DFT results

formula; case; functional; remark; thermodynamic charge transition level ε(-1/-2) referenced to the Si0.75Ge0.25 valence band maximum [eV]
interstitial O near the SiO2/Si0.75Ge0.25(001) interface, with Si0.75Ge0.25 strained to match Si; distance to interface 1 = 2.4 Å, in a-SiO2, CN(Si) = 2 at q = 0, CN(Si) = 2 at q = -2; r2SCAN; "one site in one model; the defect moves or rebonds away from this site; its depth differs with its charge; the same calculation in HSE06 missed its lab check"; 0.43